DFT results

## out-diffusion of B toward the Mo/Si-terminated t-MoSi$_2$(110) surface, 1.9 B atoms/nm², from its most stable site 2.15 to 4.3 Å deep to that up to 2.15 Å deep
rev-vdW-DF2 results
remark: not checked against measurements; a lower minimum on the inner side makes the barrier from there higher; the saddle leads to a state with a displaced host atom
overall energy barrier without zero-point correction: 1.10 eV
zero-point vibrational energy (ZPVE) correction to the barrier height: -0.04 eV
ν$_0$(300 °C): 9.9e+12 s⁻¹

## H-passivated Si(100)-(2×1), each dimer atom bonded to one H, reaction Si-H* + Ni(iPr-amd)2 → Si-Ni(iPr-amd)* + HiPr-amd (ligand exchange on a hydrogen-ended surface; iPr-amd = N,N'-diisopropylacetamidinato), 1.18 nm² cell
r2SCAN+rVV10 results
remark: not checked against measurements; a lower path may exist; a spin crossing wasn't calculated
overall activation energy, largest rise from any state to a later one, with desorption included: 0.88 eV

## α-cristobalite SiO2(101) with 4.9 single silanols per nm², reaction O-Al(iBu)2* → O-AlH(iBu)* + Me2C=CH2 (β-hydride elimination; following O-H* + Al(iBu)3 → O-Al(iBu)2* + isobutane; the grafted Al is bonded to one O and one OH of the surface), 1.63 nm² cell
HSE06-D3(BJ)//r2SCAN+rVV10 results
remark: not checked against measurements; a higher saddle may lie on the way; the path ends above the lowest product, and the step's own rise may be far lower
overall activation energy (maximum energy increase from any state to any later state, including desorption): 2.05 eV

## ZnF2(110), ligand transfer F* + HCOOH → HCOO* + HF, which hands HCOO to a top Zn atom (originally bonded to 5 F), 1.65 nm² cell
HSE06-D3(BJ)//r2SCAN+rVV10 results
remark: r2SCAN+rVV10 missed its lab check on barriers; the product has a lower form
overall energy barrier, desorption included (largest energy rise from any state to any later state): 1.15 eV

## (110) facet of CuCl, ligand transfer Cl* + Ga(CH3)3 → CH3* + GaCl(CH3)2, which hands CH3 to a top Cu atom (originally bonded to 3 Cl), 1.60 nm² cell
RPBE//r2SCAN+rVV10 results
remark: r2SCAN+rVV10 missed its lab check on barriers; a higher saddle may lie on the way; a lower path may exist; other bonds change too; the product has a lower form; the whole slab distorted, so it may not be the real surface
overall energy barrier, desorption included (largest energy rise from any state to any later state): 1.31 eV

## outward C diffusion at the mixed Si/Ti-terminated (131) surface of C54-TiSi$_2$, axes a < b < c, 1.4 C atoms/nm², from its most stable site 2.15 to 4.3 Å deep to that up to 2.15 Å deep
r2SCAN+rVV10 on rescaled rev-vdW-DF2 geometries results
remark: not checked against measurements
overall energy barrier without zero-point correction: 0.62 eV

## (110) facet of MgF$_2$, ligand transfer F* + TiCl4 → Cl* + TiFCl3, which hands Cl to a top Mg atom (originally bonded to 5 F), 1.58 nm² cell
ωB97M-V//r2SCAN+rVV10 results
remark: r2SCAN+rVV10 missed its lab check on barriers; a higher saddle may lie on the way; no saddle was found; the ligand ends on another atom
overall energy barrier, desorption included (largest energy rise from any state to any later state): 1.54 eV

## (0001) facet of LaF$_3$, ligand transfer F* + Ga(CH3)3 → CH3* + GaF(CH3)2, which hands CH3 to a top La atom (originally bonded to 9 F), 1.33 nm² cell
r2SCAN+rVV10 results
remark: this method missed its lab check on barriers; a higher saddle may lie on the way; a lower path may exist; the ligand ends on another atom
overall energy barrier, desorption included (largest energy rise from any state to any later state): 2.71 eV

## α-AlF$_3$(01$\bar{1}$2) at the hexacoordinated surface site, ligand transfer F* + Zn(CH3)2 → CH3* + ZnF(CH3), which hands CH3 to a top Al atom (originally bonded to 6 F), 1.92 nm² cell
ωB97M-V//r2SCAN+rVV10 results
remark: r2SCAN+rVV10 missed its lab check on barriers; a higher saddle may lie on the way; a lower path may exist; a more strongly bound state lies off this path; the barrier may be largely the molecule's release from another site; the saddle may be that of another motion
overall energy barrier, desorption included (largest energy rise from any state to any later state): 2.09 eV

## near-surface Cl diffusion into the Si-terminated PtSi(011) slab, axes b < a < c, 1.3 Cl atoms/nm², from its most stable site on the surface to that 2.37 to 4.73 Å deep
r2SCAN+rVV10 on rescaled rev-vdW-DF2 geometries results
remark: not checked against measurements; the saddle leads to a state with a displaced host atom
overall energy barrier without zero-point correction: 7.29 eV

## outward diffusion of N at the stepped Ru(10-15) surface, 1.0 N atoms/nm², from its most stable site 2.15 to 4.3 Å deep to that up to 2.15 Å deep
r2SCAN+rVV10 on rescaled rev-vdW-DF2 geometries results
remark: the same calculation in rev-vdW-DF2 missed its lab check
overall energy barrier without zero-point correction: 1.12 eV

## Si0.5Ge0.5(100)-(2×1), with one F on each dimer atom, etch step (*Ge)GeF3 + H(g) → *Ge• + GeHF3(g) (H• breaking the last Ge-Ge back bond; once the site has reacted with 2 F2), 1.22 nm² cell
r2SCAN+rVV10 results
remark: this method missed its lab check on barriers; its electronic state is in doubt; no saddle was found; one random arrangement of the alloy; semilocal DFT tends to lower or remove radicals' barriers
overall energy barrier, desorption included (largest energy rise from any state to any later state): 0.70 eV

## α-Al$_2$O$_3$(0001) slab with a fluorinated surface holding 15.3 F per nm², ligand transfer F* + B(CH3)3 → CH3* + BF(CH3)2, which hands CH3 to a top Al atom (originally bonded to 3 O and 3 F), 1.37 nm² cell
r2SCAN+rVV10 results
remark: this method missed its lab check on barriers; a surface atom is also pulled from its site; the product has a lower form
overall energy barrier, desorption included (largest energy rise from any state to any later state): 3.02 eV

## inward diffusion of F at the Sc-terminated ScSi(010) surface, axes c < a < b, the most weakly bound atom of an adsorbed layer of 5.2 F atoms/nm² (3 per cell), with the others left on the surface, from its most stable site on the surface to that up to 2.15 Å deep
RPBE on rescaled rev-vdW-DF2 geometries results
remark: not checked against measurements; a lower route may have been missed; the saddle leads to a state with another adatom moved
overall energy barrier without zero-point correction: 3.21 eV

## bulkward diffusion of N at Ni(111) (ferromagnetic), the most weakly bound atom of an adsorbed layer of 4.2 N atoms/nm² (2 per cell), with the others left on the surface, from its most stable site on the surface to that up to 2.15 Å deep
rev-vdW-DF2 results
remark: not checked against measurements; the saddle leads to a state with another adatom moved
overall energy barrier without zero-point correction: 0.98 eV
zero-point vibrational energy (ZPVE) correction to the barrier height: -0.03 eV
ν$_0$(300 °C): 8.8e+12 s⁻¹

## amorphous-state GaF$_3$, ligand transfer F* + SiHCl(CH3)2 → Cl* + SiHF(CH3)2, which hands Cl to a top Ga atom (originally bonded to 5 F), 1.39 nm² cell
ωB97M-V//r2SCAN+rVV10 results
remark: r2SCAN+rVV10 missed its lab check on barriers; a more strongly bound state lies off this path; one site of one small amorphous model
overall energy barrier, desorption included (largest energy rise from any state to any later state): 0.55 eV

## hydroxylated monoclinic ZrO2(-111), with 4.5 bridging OH per nm², reaction O-H* + SiH(NMe2)3 → O-SiH(NMe2)2* + HNMe2 (first ligand exchange), 1.33 nm² cell
ωB97M-V//r2SCAN+rVV10 results
remark: r2SCAN+rVV10 missed its lab check on barriers; the path ends above the lowest product, and the step's own rise may be far lower
overall activation energy, largest rise from any state to a later one, with desorption included: 0.61 eV

## fluorinated ($\bar{1}$11)-oriented slab of monoclinic HfO$_2$ with 18.3 × 10¹⁴ fluorine atoms per cm², ligand transfer F* + Htfac → tfac* + HF (tfac = trifluoroacetylacetonate), which hands tfac to a top Hf atom (originally bonded to 5 F and 3 O), 1.31 nm² cell
RPBE//r2SCAN+rVV10 results
remark: r2SCAN+rVV10 missed its lab check on barriers; includes a rearrangement after desorption; the barrier may be largely the molecule's release from another site; the starting site has a lower form; the surface is metastable, as it has a lower form
overall energy barrier, desorption included (largest energy rise from any state to any later state): 2.39 eV

## N out-diffusion at the Al/Ru-terminated RuAl(110) surface, 1.3 N atoms/nm², from its most stable site up to 2.15 Å deep to that on the surface
r2SCAN+rVV10 on rescaled rev-vdW-DF2 geometries results
remark: not checked against measurements; the slab may have a lower magnetic state
overall energy barrier without zero-point correction: 0.34 eV

## β-Si$_3$N$_4$(0001) with respective NH$_2$ and NH surface densities of 6.0 and 6.0 nm⁻², reaction N-H* + As(NMe2)3 → N-As(NMe2)2* + HNMe2 (first ligand exchange), 1.50 nm² cell
rev-vdW-DF2//r2SCAN+rVV10 results
remark: r2SCAN+rVV10 missed its lab check on barriers; includes a rearrangement after desorption
overall activation energy (maximum energy increase from any state to any later state, including desorption): 1.18 eV

## hydroxylated tetragonal SrTiO$_3$(001), SrO-terminated, with 3.3 OH bridging two Sr and 3.3 lattice OH per nm², etch step *Sr + *OH + HF(g) + HF(g) → *Sr-F + HF(g) + H2O(g) (HF turning OH into H2O, with a second HF as the proton's relay, with its F going to Sr), 1.21 nm² cell
r2SCAN+rVV10 results
remark: not checked against measurements; a better way to the gas may need less; no saddle was found; other bonds change too; the surface is metastable, as it has a lower form
overall energy barrier, desorption included (largest energy rise from any state to any later state): 2.97 eV

## H diffusion toward the bulk at the Mo(100) surface, the most weakly bound atom of an adsorbed layer of 10.1 H atoms/nm² (8 per cell), with the others left on the surface, from its most stable site up to 2.15 Å deep to that 2.15 to 4.3 Å deep
RPBE on rescaled rev-vdW-DF2 geometries results
remark: not checked against measurements
overall energy barrier without zero-point correction: 0.40 eV

## (111) facet of CaF$_2$, ligand transfer F* + TiCl4 → Cl* + TiFCl3, which hands Cl to a top Ca atom (originally bonded to 7 F), 1.52 nm² cell
rev-vdW-DF2//r2SCAN+rVV10 results
remark: r2SCAN+rVV10 missed its lab check on barriers; a higher saddle may lie on the way; a more strongly bound state lies off this path
overall energy barrier, desorption included (largest energy rise from any state to any later state): 0.81 eV

## amorphous-state HfF$_4$, ligand transfer F* + TiCl4 → Cl* + TiFCl3, which hands Cl to a top Hf atom (originally bonded to 6 F), 1.39 nm² cell
r2SCAN+rVV10 results
remark: this method missed its lab check on barriers; a higher saddle may lie on the way; a lower path may exist; a more strongly bound state lies off this path; one site of one small amorphous model
overall energy barrier, desorption included (largest energy rise from any state to any later state): 0.89 eV